First-principles data

With r²SCAN+D3(BJ), we obtain for GaIn3Se3S (Cm) an energy of formation of -0.68 eV per atom.

With PET-MAD-S 1.6+D3(BJ) (machine-learned potential), we obtain for Ca3At4I2 (P-1) an energy of formation of -1.80 eV per atom.

With PET-OMat-S (machine-learned potential), we obtain for W3Cu2 (I4/mmm) an energy of formation of 0.31 eV per atom.

Calculations on Bi2SnCd (I-42d) with r2SCAN yield an energy of formation of 0.05 eV per atom.

Calculations on AlAuO2 (Pna21) with PBEsol yield an energy of formation of -1.68 eV per atom.

Calculations on VTl3Se3S (R3m) with vdW-DF2 yield an energy of formation of -0.71 eV per atom.

Calculations on half-Heusler RhZrSb with PBEsol+SOC yield an energy of formation of -1.02 eV per atom.

With HSE06, we obtain for Al2TiInSb4 (I-4) an energy of formation of -0.18 eV per atom.

Calculations on NbTaAs2O10 (Amm2) with N12 (remark: doubtful: it includes the strain energy of another functional's geometry) yield an energy of formation of -1.89 eV per atom.

With PBEsol, we obtain for In2Ge2O7 (indium digermanate) (Fd-3m) an energy of formation of -1.71 eV per atom.

With PET-MAD-S 1.6 (machine-learned potential), we obtain for MgCaSe2 (P4/mmm) an energy of formation of -1.84 eV per atom.

Calculations on L12 Cu3Ag with HSE06 yield an energy of formation of 0.06 eV per atom.